(010) YF3 surface, reaction Y(OCH3)2* + F* → Y vacancy + YF(OCH3)2(g) at a top Y atom (originally bonded to 8 F), 1.66 nm² cell
functional: rev-vdW-DF2//r2SCAN+rVV10
remark: not checked against measurements
desorption energy of the etch product: 5.72 eV

F-terminated m-HfO2(-111) (18.3 F nm⁻²), reaction Hf(CO)* + 4 F* → Hf vacancy + HfF4(CO)(g) at a top Hf atom (originally bonded to 6 F; already out on the surface, 6.3 Å from its lattice site), in a rebuilt form of the surface, 1.31 nm² cell
functional: RPBE//r2SCAN+rVV10
remark: not checked against measurements; a state may be metastable; the surface has many rebuilt forms, and lower ones may exist; the surface is metastable, as it has a lower form
desorption energy of the etch product: 0.44 eV

Co(0001) with an adatom, reaction Co(hfac)* → Co(hfac)(g) at the added Co atom (originally bonded to 3 Co), 1.31 nm² cell
functional: rev-vdW-DF2//r2SCAN+rVV10
remark: not checked against measurements; a state may be metastable
desorption energy of the etch product: 3.18 eV

α-AlF3(01-12) at its sixfold-coordinated site, reaction AlH3* → Al vacancy + AlH3(g) at a top Al atom (originally bonded to 6 F), 1.92 nm² cell
functional: rev-vdW-DF2//r2SCAN+rVV10
remark: not checked against measurements
desorption energy of the etch product: 3.87 eV

fluorinated β-Ga2O3(010) with 11.6×10¹⁴ F/cm², reaction Ga(tfac)3* → Ga vacancy + Ga(tfac)3(g) (tfac = trifluoroacetylacetonate) at a top Ga atom (originally bonded to 3 F and 2 O), 1.37 nm² cell
functional: RPBE//r2SCAN+rVV10
remark: not checked against measurements; a state may be metastable; crowded by its periodic images; the surface is metastable, as it has a lower form
desorption energy of the etch product: -0.40 eV

fluorinated rutile SnO2(110), with 9.3 F per nm², reaction Sn(TMEDA)* + 4 F* → Sn vacancy + SnF4(TMEDA)(g) (TMEDA = tetramethylethylenediamine) at a top Sn atom (originally bonded to 5 O and 1 F), 1.29 nm² cell
functional: HSE06-D3(BJ)//r2SCAN+rVV10
remark: not checked against measurements; a state may be metastable; its electronic state is in doubt; sensitive to the slab's thickness
desorption energy of the etch product: 3.22 eV

(10-14) MnCl2 surface, reaction Mn(PEt3)2* + 2 Cl* → Mn vacancy + MnCl2(PEt3)2(g) at a top Mn atom (originally bonded to 5 Cl), 1.58 nm² cell
functional: RPBE//r2SCAN+rVV10
remark: not checked against measurements; a state may be metastable
desorption energy of the etch product: -0.57 eV

sixfold-coordinated site on ScF3(100), reaction Sc(NH3)* + 3 F* → Sc vacancy + ScF3(NH3)(g) at a top Sc atom (originally bonded to 6 F), 1.62 nm² cell
functional: r2SCAN+rVV10
remark: not checked against measurements; a state may be metastable; includes a rearrangement of the surface; the vacancy's form may be peculiar to r2SCAN+rVV10
desorption energy of the etch product: 4.39 eV

(01-12) InF3 surface, reaction In(SCH3)* + 2 F* → In vacancy + InF2(SCH3)(g) at a top In atom (originally bonded to 6 F), 1.17 nm² cell
functional: RPBE//r2SCAN+rVV10
remark: not checked against measurements
desorption energy of the etch product: 2.94 eV

unpassivated CoO(100) surface, reaction CoCl2(py)* + 2 H* (on O) → Co vacancy holding 2 H + CoCl2(py)(g) (py = pyridine) at a top Co atom (originally bonded to 5 O), 1.42 nm² cell
functional: r2SCAN+rVV10
remark: not checked against measurements; a structure isn't fully relaxed
desorption energy of the etch product: 3.25 eV

(10-14) MgCl2 surface, reaction Mg(tfac)* + Cl* → Mg vacancy + MgCl(tfac)(g) (tfac = trifluoroacetylacetonate) at a top Mg atom (originally bonded to 5 Cl), 1.56 nm² cell
functional: HSE06-D3(BJ)//r2SCAN+rVV10
remark: not checked against measurements
desorption energy of the etch product: 2.90 eV

β-ZrF4 (100) surface, reaction Zr(OH)2* + 2 F* → Zr vacancy + ZrF2(OH)2(g) at a top Zr atom (originally bonded to 6 F), 1.54 nm² cell
functional: rev-vdW-DF2//r2SCAN+rVV10
remark: not checked against measurements
desorption energy of the etch product: 3.07 eV